According to DFT-r2SCAN, a Nb-on-In substitution in ordered In0.25Al0.75P (space group P-43m) (chemically ordered alloy) has a shortest Nb–P separation, defect charge +2 of 2.43 angstrom, a Δr(Nb) from the lattice site, q = +2 of 0.02 angstrom, a shortest Nb–P separation, defect charge +1 of 2.46 angstrom, a Δr(Nb) from the lattice site, q = +1 of 0.01 angstrom, a shortest Nb–P separation, defect charge 0 of 2.48 angstrom and a Δr(Nb) from the lattice site, q = 0 of 0.01 angstrom.